First-principles data

* cubic PtAl (P213), unsupported 0.73-nm-thick nanosheet with (100) faces, made, 6 atomic layers, both faces Al/Pt-terminated and cut 0.92 Å above the next Al/Pt layer, with 4.2 Cl atoms/nm² adsorbed in an ordered layer on the top face, 300 K, current along the more conductive in-plane <100> axis: PBEsol on rescaled r2SCAN geometries (remark: not checked against measurements) ballistic electrical conductance per unit width with a rigid -0.2 eV shift of the Fermi level 3.55 G₀/nm, ballistic electrical conductance per unit width with a rigid -0.1 eV shift of the Fermi level 3.46 G₀/nm, ballistic electrical conductance per unit width with a rigid +0.1 eV shift of the Fermi level 3.94 G₀/nm, ballistic electrical conductance per unit width with a rigid +0.2 eV shift of the Fermi level 4.34 G₀/nm
* orthorhombic TiSi (Pnma), interstitial Mg: optB86b-vdW on r2SCAN geometries (remark: not checked against measurements; it pushes an atom of Si off its site) Mg defect formation energy (reference: elemental bulk Mg) 5.42 eV